Simulation summary

HSE06 (on a learned potential's structures, which DFT didn't relax again where its forces were small, with any size correction from that potential's own relaxations, and in HSE06's lattice) run on magnesium scandium hafnium oxide Mg2Sc2Hf2O9 (P-3c1, #165), ion: Cu, by: interstitial, directions: 1 finished: copper interstitial migration energy along the most favorable pathway (HSE06) = 1.69 eV
HSE06 (on a learned potential's structures, which DFT didn't relax again where its forces were small, with any size correction from that potential's own relaxations, and in HSE06's lattice) run on magnesium gallium oxide Mg6Ga2O9 (P-31m, #162), ion: Cu, by: interstitial, directions: 1 finished: copper interstitial migration energy along the most favorable pathway (HSE06) = 3.49 eV
a search for hops corrected in HSE06 (with a learned potential, which alone relaxed some or all structures) run on strontium oxide SrO2 (I4/mmm, #139), ion: Cu, by: interstitial, directions: 1 (remark: here with no correction for the supercell's size) finished: copper interstitial migration energy along the most favorable pathway (HSE06) = 0.04 eV
a search for hops corrected in HSE06 (with a learned potential, which alone relaxed some or all structures) run on calcium indium oxide Ca7In2O10 (P-1, #2), ion: Cu, by: interstitial, directions: 1 finished: copper interstitial migration energy along the most favorable pathway (HSE06) = 4.05 eV
a search for hops corrected in HSE06 (with a learned potential, which alone relaxed some or all structures) run on magnesium zirconium oxide MgZr2O5 (Cmcm, #63), ion: Cu, by: interstitial, directions: 1 finished: copper interstitial migration energy along the most favorable pathway (HSE06) = 1.12 eV
a search for hops corrected in HSE06 (with a learned potential, which alone relaxed some or all structures) run on aluminum vanadium oxide AlVO3 (R-3, #148), ion: Cu, by: interstitial, directions: 1 (remark: here with no correction for the supercell's size) finished: copper interstitial migration energy along the most favorable pathway (HSE06) = 1.70 eV
HSE06 (on a learned potential's structures, which DFT didn't relax again where its forces were small, with any size correction from that potential's own relaxations, and in HSE06's lattice) run on CaB4O7 (Pmn21, #31), ion: Cu, by: interstitial, directions: 1 finished: copper interstitial migration energy along the most favorable pathway (HSE06) = 1.48 eV
a search for hops corrected in HSE06 (with a learned potential, which alone relaxed some or all structures) run on pyrochlore Lu2Ge2O7 (Fd-3m), ion: Cu, by: interstitial, directions: 1 finished: copper interstitial migration energy along the most favorable pathway (HSE06) = 2.04 eV
HSE06 (on a learned potential's structures, which DFT didn't relax again where its forces were small, with any size correction from that potential's own relaxations, and in HSE06's lattice) run on magnesium titanium oxide Mg4Ti3O10 (C2, #5), ion: Cu, by: interstitial, directions: 1 finished: copper interstitial migration energy along the most favorable pathway (HSE06) = 2.57 eV
HSE06 (on a learned potential's structures, which DFT didn't relax again where its forces were small, with any size correction from that potential's own relaxations, and in HSE06's lattice) run on NaBaTiTaO6 (F-43m, #216), ion: Cu, by: interstitial, directions: 1 finished: copper interstitial migration energy along the most favorable pathway (HSE06) = 2.41 eV
HSE06 (on a learned potential's structures, which DFT didn't relax again where its forces were small, with any size correction from that potential's own relaxations, and in HSE06's lattice) run on CdB2O4 (I-4, #82), ion: Cu, by: interstitial, directions: 1 finished: copper interstitial migration energy along the most favorable pathway (HSE06) = 1.59 eV
a search for hops corrected in HSE06 (with a learned potential, which alone relaxed some or all structures) run on monoclinic HfO2 (P21/c, #14) finished: copper interstitial migration energy along the most favorable pathway (HSE06) = 1.86 eV